Calculated properties

Compound & Case & Theory & Remark & NQCC C_Q for ¹⁷O [MHz] \\
\hline
low-density a-InGaZnO$_4$ model with ρ = 4.75 g·cm⁻³ & O atom (bonded to 1 Ga and 2 Zn; 2.69 Å from the defect) at an O vacancy holding one H (charge +1; as H on metal; the missing O was bonded to 2 In and 1 Ga; nearest metals Ga at 1.9 Å, In at 2.4 Å, In at 2.9 Å, Zn at 3.3 Å and Zn at 4.0 Å) & LAK on r2SCAN geometries & such values missed their lab check; a learned potential made the glass & -3.89 \\